Calculated properties

Compound & Symmetry & Method & Remark & net spin moment [μB per atom] \\
\hline
Mn3Ir3Pd2 & P4mm & DFT (r2SCAN) & - & 0.00 \\
PbLu$_{2}$S$_{4}$ & Pnma, #62 & DFT (r2SCAN) & - & 0.00 \\
Mg$_{2}$W$_{3}$O$_{8}$ & P6$_{3}$mc, #186 & DFT (r2SCAN) & - & 0.00 \\
In$_{2}$V$_{3}$Cl$_{8}$ & P6$_{3}$/mmc, #194 & r2SCAN+rVV10 & the magnetic order is undecided & 0.00 \\
Ni$_{2}$Cu$_{49}$Ge$_{6}$ & Cm, #8 & DFT (PBEsol) & - & 0.00 \\
KTi5O4Te2 & P4/mmm & DFT (r2SCAN) & - & 0.00 \\
CsBiO$_{2}$ & C2/c, #15 & DFT (r2SCAN) & - & 0.00 \\
Ti$_{13}$W$_{2}$O$_{32}$ & C2, #5 & r2SCAN+rVV10 & - & 0.00 \\
YbAl$_{26}$B$_{54}$ & P6/mmm, #191 & DFT (PBEsol) & - & 0.00 \\
Sc4Ti9C11 & R-3m & DFT (r2SCAN) & - & 0.00 \\
CuAu-I GaAlAs$_{2}$ & - & r2SCAN+rVV10 & - & 0.00 \\
Ta5CN4 & P63/mmc & DFT (r2SCAN) & - & 0.00 \\
BiW$_{2}$Se$_{3}$SBr$_{2}$Cl & C2, #5 & DFT (r2SCAN) & - & 0.00 \\
Cs$_{2}$Ca$_{6}$Au$_{2}$PbSb$_{3}$ & P4mm, #99 & r2SCAN+rVV10 & - & 0.00 \\
ThCu$_{2}$Zn$_{2}$ & I4/mmm, #139 & DFT (r2SCAN) & - & 0.00 \\
LiCd$_{2}$In$_{5}$As$_{4}$Te$_{4}$ & P$\bar{4}$2$_{1}$m, #113 & DFT (r2SCAN) & - & 0.00 \\